First-principles data

Formula, System, Theory, Remark, Segregation energy relative to a substitutional site in bulk Al₃Sc (negative = favorable segregation) [eV]
substitutional Si on the Sc site at the Al₃Sc(111)/Ru(0001) coincidence interface, "substituting for Sc 0.7 Å from the interface plane, one solute atom per 0.87 nm², matched at 3:13 surface cells, rotated by 16.1°, Ru strained by 2.7% and 2.7%", r2SCAN, "not checked against measurements; an idealized interface, with no sites tried inside the Ru; the solute relaxes over 1 Å off that site", -1.93